Calculated properties

formula, symmetry, case, method, remark, result
TiMo3S8, "P-6m2, #187", -, PBE+D3(BJ), "doubtful: the average over energy may be far from the value at the Fermi level itself, and can even change the other way", density of states within about 0.4 eV of the Fermi level 0.135 states/eV per atom
Y3Ni13B2, "P6/mmm, #191", at 3 GPa, DFT (r2SCAN), -, density of states within about 0.4 eV of the Fermi level 0.657 states/eV per atom; spin polarisation near the Fermi level -26.34 %; largest spin moment on one atom 0.379 μB
ordered PtGe0.25Si0.75, "P2_1/m, #11", -, TPSS, -, density of states within about 0.4 eV of the Fermi level 0.263 states/eV per atom
NbNi9In2, "P4/mmm, #123", -, DFT (PBE), doubtful, density of states within about 0.4 eV of the Fermi level 0.570 states/eV per atom
IrAgCuAl9, "P4mm, #99", "+2.25% biaxial strain in the (001) plane, other dimensions held", DFT (PBE), -, "density of states within about 0.4 eV of the Fermi level 0.355 states/eV per atom; mean in-plane stress, positive in tension 4.718 GPa"
Hf2ZrVSe8, "P-3m1, #164", -, revPBE, -, density of states within about 0.4 eV of the Fermi level 0.317 states/eV per atom; spin polarisation near the Fermi level 55.47 %; largest spin moment on one atom 1.514 μB
Nb3Pt2Al7, "Fmmm, #69", on the lattice of Nb3Ni2Al7, DFT (PBE), -, density of states within about 0.4 eV of the Fermi level 0.661 states/eV per atom
CoGa3, "P4_2/mnm, #136", -, DFT (r2SCAN), -, density of states within about 0.4 eV of the Fermi level 0.359 states/eV per atom
Sn, P4/nmm, -2% uniaxial strain along [001], LAK, -, "density of states within about 0.4 eV of the Fermi level 0.572 states/eV per atom; highest zone-centre vibration of the computed cell 91.01 cm⁻¹; uniaxial stress, positive in tension -2.418 GPa"
ordered W0.5Mo0.5Se0.75Te1.25, "Pm, #6", "+1.5% uniaxial strain along [010], other dimensions held", rev-vdW-DF2, -, "density of states within about 0.4 eV of the Fermi level 0.318 states/eV per atom; energy relative to the unstrained cell 2.286 meV/atom; uniaxial stress, positive in tension 1.744 GPa"
Co3NiSi8, "I4/mmm, #139", -1% biaxial strain in the (001) plane, DFT (PBE), -, "density of states within about 0.4 eV of the Fermi level 0.266 states/eV per atom; energy relative to the unstrained cell 1.831 meV/atom; mean in-plane stress, positive in tension -2.088 GPa"
TiVCo2Si2, "Pmc2_1, #26", +2.4% uniaxial strain along [001], DFT (PBE), -, "density of states within about 0.4 eV of the Fermi level 0.781 states/eV per atom; energy relative to the unstrained cell 4.917 meV/atom; uniaxial stress, positive in tension 5.292 GPa"
Mn2PF, "Pm, #6", -, DFT (PBE), -, density of states within about 0.4 eV of the Fermi level 0.354 states/eV per atom; largest spin moment on one atom 3.700 μB
HfRu2IrO8, P2/m, -, DFT (PBE), -, density of states within about 0.4 eV of the Fermi level 0.558 states/eV per atom
PbSi3C3Sn, "P3m1, #156", -, rev-vdW-DF2, -, density of states within about 0.4 eV of the Fermi level 0.202 states/eV per atom
CrPdOSe, "Pm, #6", +0.8% uniaxial strain along [001], DFT (LDA), -, "density of states within about 0.4 eV of the Fermi level 0.654 states/eV per atom; largest spin moment on one atom 1.707 μB; energy relative to the unstrained cell 0.499 meV/atom; uniaxial stress, positive in tension 1.656 GPa"
SrPbRu2O6, "Pmma, #51", Pmma order with 33% unlike pairs, DFT (PBE), -, density of states within about 0.4 eV of the Fermi level 0.514 states/eV per atom; spin polarisation near the Fermi level -32.41 %; largest spin moment on one atom 1.004 μB; energy relative to the Imm2 order 1.533 meV/atom
Sb2Te, Cmce, at 6 GPa, DFT (PBEsol), -, density of states within about 0.4 eV of the Fermi level 0.419 states/eV per atom
Rh3Te8, "R-3, #148", -, DFT (PBE), -, density of states within about 0.4 eV of the Fermi level 0.340 states/eV per atom
TiMoS2Se2, "P3m1, #156", +1.5% uniaxial strain along [11-20], PBE+D3(BJ), "doubtful: the average over energy may be far from the value at the Fermi level itself, and can even change the other way", density of states within about 0.4 eV of the Fermi level 0.287 states/eV per atom
CuRh2Se4, Fd-3m, +0.5% biaxial strain in the (110) plane, DFT (PBE), "doubtful: the average over energy may be far from the value at the Fermi level itself, and can even change the other way", density of states within about 0.4 eV of the Fermi level 0.445 states/eV per atom
FeBi, "Cmcm, #63", -, DFT (PBE), not the ground state, density of states within about 0.4 eV of the Fermi level 1.140 states/eV per atom; largest spin moment on one atom 2.091 μB
TaW3GeSi7, "Cm, #8", +1.5% uniaxial strain along [010], DFT (PBE), "doubtful: the average over energy may be far from the value at the Fermi level itself, and can even change the other way", density of states within about 0.4 eV of the Fermi level 0.219 states/eV per atom
TaC, "P6_3mc, #186", -, DFT (PBE), -, density of states within about 0.4 eV of the Fermi level 0.425 states/eV per atom